Calculated properties

When bulk GaInO3 (β-Ga2O3 type, C2/m) is measured, the band gap is 3.3 eV (approximate). We ran HSE06@PBE on GaInO3 (10-11) (R-3, No. 148) (8.6 Å film) and found that its computed bandgap energy is 2.7 eV. When beta-La is calculated with r2SCAN+rVV10, the N(E) within ~0.4 eV of E_F is 1.608 states/eV per atom. When GeSiCSn (P3m1, No. 156) is calculated with PBEsol, the N(E) within ~0.4 eV of E_F is 0.094 states/eV per atom. When an arsenic-on-tin substitution (As_Sn) in AuSn4 (C2/c, No. 15) (1 in 24) is calculated with LDA (remark: doubtful: it includes the strain energy of another functional's geometry), the energy of substitution is 0.3 eV.